{"formula": "L12 TaCo3", "sg": "Pm-3m", "case": "Cr substituting for Ta, 1 in 8", "xc": "r2SCAN meta-GGA", "electronic DOS in a window of about ±0.4 eV centered on the Fermi energy [states/eV per atom]": 0.822}
{"formula": "Al3InO6", "sg": "Cm", "xc": "r2SCAN meta-GGA", "harmonic average of the effective mass of holes over crystal directions [m₀]": 2.974, "mixing energy relative to In₂O₃ and Al₂O₃ in the C2/m structure [meV per atom]": 41.89}
{"formula": "Co2Cu5", "sg": "C2/m", "case": "(100) surface, 8.2 Å film", "xc": "HSE06 hybrid DFT", "remark": "doubtful: the cells may be in different spin or electronic states, so their differences needn't come from the stated change", "E_vac − E_F [eV]": 4.4}
{"formula": "IrSn", "sg": "P-3m1", "case": "Be substituting for Ir, 1 in 18", "xc": "DFT (PBEsol)", "electronic DOS in a window of about ±0.4 eV centered on the Fermi energy [states/eV per atom]": 0.461}
{"formula": "FeCoTe4", "sg": "P2/m", "case": "sheet, 1 layer", "xc": "HSE06 hybrid DFT", "total magnetic moment per atom [μB per atom]": 0.3}
{"formula": "Zr₂MoGe₂ (100) surface", "sg": "P4/mbm", "case": "film thickness 6.8 Å", "xc": "PBEsol+DMFT", "calculated band gap [eV]": 0.0}
{"formula": "NbRh", "sg": "P4/mmm", "xc": "HSE12", "electronic DOS in a window of about ±0.4 eV centered on the Fermi energy [states/eV per atom]": 0.674}
{"formula": "W2Mo13", "sg": "P-1", "xc": "OFR2", "electronic DOS in a window of about ±0.4 eV centered on the Fermi energy [states/eV per atom]": 0.624}
{"formula": "In₁₀N₂AsP₃Sb₄", "sg": "Pm", "xc": "DFT (PBEsol)", "electronic DOS in a window of about ±0.4 eV centered on the Fermi energy [states/eV per atom]": 0.127}
{"formula": "Ba₆ZrO₈", "sg": "I4/mmm", "case": "Sr at the Ba position, 1 out of 12", "xc": "HSE06 hybrid DFT", "calculated widest gap in the density of states around E_F [eV]": 4.061, "calculated E_gap (HOMO-LUMO) [eV]": 4.061}
{"formula": "Sc2O", "sg": "P-3m1", "xc": "vdW-DF3-opt1", "electronic DOS in a window of about ±0.2 eV centered on the Fermi energy [states/eV per atom]": 0.983, "mean Fermi velocity ⟨v_F⟩ [10⁵ m/s]": 2.360}
{"formula": "Sr₂HfAlO₆", "sg": "Fm3̄m", "case": "neutral Hf vacancy, 40-atom supercell, referenced to the pure elements", "xc": "PET-OMAD-S (machine-learned potential)", "ΔE_f [eV]": 17.0}